Mn-Fe-Co compound MnFe2Co3 [P4/mmm, tetragonal], (110) in-plane biaxial strain of -1.2% by MACE-MPA-0 (machine-learned potential) -> strain energy 4.429 meV atom⁻¹, mean in-plane stress (negative in compression) -5.142 GPa
Pb3Zn2S5 [R3m] by r2SCAN+rVV10+SOC -> V/N 24 Å3/atom
Sr2CaS3 [P-3m1] by DFT (r2SCAN) -> mass per unit volume 3.298 g/cm3, average nearest-neighbor distance ⟨dNN⟩ 2.951 angstrom, a 4.196 angstrom, lattice parameter c 10.29 angstrom, S-site bond length averaged over the 6 nearest neighbours 2.968 angstrom
In3AlAs2Sb2 [P3m1, trigonal], -1% axial strain in the [0001] direction by GAM -> V/N 33 Å3/atom
La2Ni3Ge (lanthanum nickel germanide) [P-6m2, hexagonal], (0001) in-plane biaxial strain of +0.5% by hybrid DFT (HSE06) -> lowest zone-center optical phonon frequency (negative if imaginary) 71.21 cm⁻¹
full-Heusler Co2FeSi, (001) in-plane biaxial strain of +2.25% by rSCAN -> theoretical band gap 0.0 eV
NiAl [Pmmn] by DFT (PBEsol) (remark: without LO-TO splitting) -> highest optical phonon frequency at Γ 384 cm⁻¹
WMoCrC3 (tungsten molybdenum chromium carbide) [P-6, hexagonal] by HISS -> theoretical band gap 0.0 eV
CdZn2S3 (cadmium zinc sulfide) [P63mc, hexagonal] by DD-PBE0 -> theoretical band gap 2.8 eV
Rb2NbSeBr4Cl [I4mm, tetragonal] by hybrid DFT (HSE06) -> theoretical band gap 2.2 eV
K2AuCuSe2 (potassium gold copper selenide) [C2/m, monoclinic] by r2SCAN+D3(BJ)-ATM -> V/N 30 Å3/atom
Mo-Ni compound MoNi2 [P6/mmm, hexagonal] by DFT (PBEsol) -> V/N 12 Å3/atom